[HSE06 ΔSCF on r2SCAN+rVV10 geometries] amorphous Al₂O₃ with a surface OH density of 7.2 nm⁻², surface O atom (bonded to H and 2 Al; donating an H bond to O; 2.5 Å below the adsorbate-free surface's top heavy atom) beside intact adsorbed SiH2I2, areal coverage of 0.90 per square nanometer (remark: its lab check passed, but had no case like this; one small patch, and a learned potential made the glass; the surface is metastable, as it has a lower form; partly dissociated, with a bond stretched by over 18%; a bond of the surface opens): O 1s XPS peak position on a binding-energy scale zeroed at the adsorbate-free surface's vacuum level and calibrated with one measured line = 537.93 eV, O 1s CLS relative to the substrate component = 1.94 eV
[PBEsol ΔSCF on r2SCAN+rVV10 geometries] hydroxylated α-cristobalite SiO₂(101) (single silanols, 4.9 OH/nm²), O atom (in a molecule with no bond to the surface; bonded to C and Si; accepting an H bond from O) of intact adsorbed SiMe3(OEt), areal coverage of 0.61 per square nanometer (remark: its lab check passed, but had no case like this): O 1s XPS peak position on a binding-energy scale zeroed at the adsorbate-free surface's vacuum level and calibrated with one measured line = 537.82 eV, O 1s CLS relative to the substrate component = -0.12 eV
[PBEsol ΔSCF on r2SCAN+rVV10 geometries] clean (111) facet of bixbyite-structured In₂O₃: oxygen 1s ionisation energy (interior line, approx. 4 Å below the surface, relative to vacuum, calibrated against a single measured line) = 535.11 eV
[PBEsol ΔSCF on r2SCAN+rVV10 geometries] HfO₂(1̄11) (monoclinic, clean surface), surface O atom (bonded to 2 Hf, and to B of the adsorbate; level with the adsorbate-free surface's top heavy atom) beside intact adsorbed BCl3, areal coverage of 0.76 per square nanometer (remark: its lab check passed, but had no case like this): O 1s XPS peak position on a binding-energy scale zeroed at the adsorbate-free surface's vacuum level and calibrated with one measured line = 536.41 eV, O 1s CLS relative to the substrate component = 0.76 eV
[PBEsol ΔSCF on r2SCAN+rVV10 geometries] H-terminated 4H-SiC(0001) (one H per surface Si), O atom (in HO2; bonded to O, and to Si of the surface; accepting an H bond from O) of reacted O3 (split into OH (with H from the slab, on Si) and HO2 (with H from the slab, on Si)), areal coverage of 1.02 per square nanometer (remark: other products may be lower; less sure, as electrons probably drifted into a level that the hole pulls down): O 1s XPS peak position on a binding-energy scale zeroed at the adsorbate-free surface's vacuum level and calibrated with one measured line = 538.20 eV
[RPBE ΔSCF on r2SCAN+rVV10 geometries] RuAl(110) (clean surface), O atom (bonded to C and Si) of intact adsorbed Si(OEt)4, areal coverage of 1.00 per square nanometer (remark: its lab check passed, but had no case like this; at best metastable, as a reacted form is lower): binding energy Eb of the oxygen 1s level with respect to the Fermi energy after calibration to one experimental line = 531.72 eV
[PBEsol ΔSCF on r2SCAN+rVV10 geometries] Mo(110) with half a monolayer of O adsorbed at three-fold hollows in a (2×1) pattern, O atom (bonded to C, and to 2 Mo of the surface) of intact adsorbed benzaldehyde, areal coverage of 0.89 per square nanometer (remark: its lab check passed, but had no case like this): binding energy Eb of the oxygen 1s level with respect to the Fermi energy after calibration to one experimental line = 531.11 eV
[PBEsol ΔSCF on r2SCAN+rVV10 geometries] Ru(0001), with a quarter layer of O in hcp hollows (2×2), O atom (bonded to H and C; donating an H bond to O) of intact adsorbed hexafluoroacetylacetone (enol), coverage 0.99 per nm² (remark: its lab check passed, but had no case like this): binding energy Eb of the oxygen 1s level with respect to the Fermi energy after calibration to one experimental line = 532.94 eV
[PBEsol ΔSCF on r2SCAN+rVV10 geometries] bare W(110), O atom (bonded to C, and to 2 W of the surface; one of 2 alike) of intact adsorbed Mo(CO)6, coverage 0.88 per nm² (remark: its lab check passed, but had no case like this; at best metastable, as a reacted form is lower): binding energy Eb of the oxygen 1s level with respect to the Fermi energy after calibration to one experimental line = 531.59 eV
[LAK ΔSCF on r2SCAN geometries] monoclinic HfO2(010) between TiN(001) electrodes with 3.7 more O per nm², O atom (bonded to 1 H at 0.97 Å, 1 Ti at 2.05 Å and 1 Hf at 2.06 Å; bonded to the added H; 2.0 Å into the monoclinic HfO2(010) from the electrode's outer plane) at interstitial H (2.2 Å into the monoclinic HfO2(010) from the electrode's outer plane) in a stack (remark: atoms' shifts narrowly missed their lab check; one small model of the interface; the oxide's binding energies are probably too high): binding energy of the oxygen 1s core level from the Fermi energy, calibrated using one experimental line = 532.08 eV
[PBEsol ΔSCF on r2SCAN+rVV10 geometries] amorphous InGaZnO₄ with a surface OH density of 6.9 nm⁻², surface O atom (bonded to Ga and 2 Zn; 2.8 Å below the adsorbate-free surface's top heavy atom) beside intact adsorbed pyridine, areal coverage of 0.86 per square nanometer (remark: its lab check passed, but had no case like this; one small patch, and a learned potential made the glass; the surface is metastable, as it has a lower form; a bond of the surface opens): O 1s XPS peak position on a binding-energy scale zeroed at the adsorbate-free surface's vacuum level and calibrated with one measured line = 534.84 eV, O 1s CLS relative to the substrate component = 0.19 eV
[HSE06 ΔSCF on r2SCAN+rVV10 geometries] hydroxylated m-ZrO₂(1̄11) at a bridging OH coverage of 4.5 nm⁻², O atom (bonded to Mo, and to Zr of the surface) of intact adsorbed MoO2Cl2, areal coverage of 0.75 per square nanometer (remark: its lab check passed, but had no case like this; a bond of the surface opens): O 1s XPS peak position on a binding-energy scale zeroed at the adsorbate-free surface's vacuum level and calibrated with one measured line = 535.67 eV, O 1s CLS relative to the substrate component = 1.03 eV